DFT results

* Zn4STe3 in Amm2: r²SCAN calculated E<sub>g</sub> 0.97 eV